{"compound": "Si (silicon)", "system": "B-vacancy complex, charge +1, C3v symmetry, local vibrational mode: the only one, 2-fold degenerate", "method": "DFT-r2SCAN", "change in harmonic wavenumber when the defect's boron-11 atom is replaced by boron-10 [1/cm]": 26.4}